Calculated properties

Task: estimate the r²SCAN result for CuV2S4 (Fd-3m) (-1% biaxial strain in the (110) plane).
Answer: net magnetization 0.43 μ_B/atom

Q: What does r²SCAN give for Hf5NbC6 (C2/m)?
A: The formation energy from the elements is -1.12 eV atom⁻¹.

Q: What does r²SCAN+D3(BJ) give for MoSTe (R3m, no. 160)?
A: The lattice constant a is 3.351 Å, the lattice constant c is 19.65 Å, the volumetric mass density is 6.663 g/cm3, the mean NN distance is 2.519 Å, the minimum distance from Mo to its nearest neighbors is 2.425 Å and the distance from molybdenum to the furthest atom in its first coordination sphere is 2.707 Å.

Task: estimate the PET-OMAD-S (machine-learned potential) result for PbHfCSe (P3m1) (remark: doubtful: it includes the strain energy of another functional's geometry).
Answer: formation energy from the elements 0.07 eV atom⁻¹

Q: What does DFT-LDA give for Pb2Ti2Ca (P4/nmm, no. 129)?
A: The computed E_gap is 0.00 eV.

Q: What does GGA-PBEsol give for Zn6PrLaSi4 (P6/mmm, no. 191) (biaxially strained by -2.4% in the (0001) plane)?
A: The ε_zz (z normal to the (0001) plane) is 2.475 %.

Q: What does GGA-PBEsol give for ordered Ta0.5Nb0.5N (P-6m2, no. 187) (remark: without LO-TO splitting)?
A: The highest optical phonon frequency at Γ is 663 cm-1.

Task: estimate the HSE result for TaLaO4 (P-4m2, no. 115).
Answer: computed E_gap 3.49 eV

Task: estimate the GGA-PBEsol result for NbZr3C4 (R-3m, no. 166) (+2% (0001) biaxial strain, out-of-plane dimension fixed).
Answer: DOS within ~0.2 eV of E_F 0.278 states/eV per atom, E(ε) − E(0) 17.91 meV atom⁻¹ and half-trace of the in-plane stress tensor (compression negative) 11.40 GPa

Task: estimate the GFN1-xTB (tight binding) result for PtCo3Si4 (R3, no. 146).
Answer: volume per atom 12.6 A^3/atom

Task: estimate the SCAN result for TiSn3S4Se4 (Cm) (remark: doubtful: it includes the strain energy of another functional's geometry).
Answer: formation energy from the elements -0.60 eV atom⁻¹

Q: What does GGA-PBEsol give for YLaSiGeO7 (P1)?
A: The distance from lanthanum to the furthest atom in its first coordination sphere is 2.586 Å.

Task: estimate the EAM (force field) result for Ni5PtFe2 (Pmmm, no. 47) (biaxially strained by -3% in the (001) plane).
Answer: E(ε) − E(0) 11.09 meV atom⁻¹ and half-trace of the in-plane stress tensor (compression negative) -5.727 GPa

Q: What does PBE+D3(BJ) give for W3HfS8 (P-6m2) (-1% biaxial strain in the (0001) plane)?
A: The volume per atom is 17.9 A^3/atom.

Q: What does r²SCAN give for Co2MgO4 (Pmmn, no. 59) (biaxially strained by -1.2% in the (100) plane)?
A: The distance from magnesium to the furthest atom in its first coordination sphere is 2.167 Å and the ε_zz (z normal to the (100) plane) is 0.610 %.

Q: What does HSE06@PBE give for Al3GaIn2Sb6 (Cm, no. 8)?
A: The computed smallest direct gap is 0.772 eV.

Q: What does LAK give for ordered Ga0.5Al0.5P (Cm, no. 8) (remark: doubtful: it includes the strain energy of another functional's geometry)?
A: The energy measured from that of the Cm ordering with an unlike-pair fraction of 44% is 0.373 meV atom⁻¹.

Task: estimate the GGA-PBE result for AuInO (Cmme, no. 67) (biaxially strained by -1% in the (100) plane).
Answer: DOS within ~0.2 eV of E_F 0.086 states/eV per atom

Task: estimate the AM05 result for a two-dimensional structure of CoRuCl6.
Answer: net magnetization 0.09 μ_B/atom

Q: What does HSE06@PBE give for Hf5SiN8 (I-4, no. 82) (at 8 GPa)?
A: The computed E_gap is 2.57 eV.

Q: What does GGA-PBE give for Na2O (Fm-3m) (-2.4% uniaxial strain along [111])?
A: The E(ε) − E(0) is 1.784 meV atom⁻¹ and the σ (uniaxial, tension positive) is -1.590 GPa.

Task: estimate the GGA-PBEsol result for Mg3HgS2Te2 (P3m1, no. 156).
Answer: volumetric mass density 4.350 g/cm3, mean NN distance 2.568 Å, lattice constant a 4.313 Å, lattice constant c 28.09 Å and mean distance between the magnesium site and the 4 closest atoms 2.654 Å

Task: estimate the PET-OMAD-S (machine-learned potential) result for Nb3CB2 (Amm2).
Answer: frequency of the lowest Γ-point optical mode (negative values denote imaginary frequencies) 91.57 cm-1

Task: estimate the GGA-PBE result for Sn3NiNa2 (P63/mmc, no. 194).
Answer: net magnetization 0.00 μ_B/atom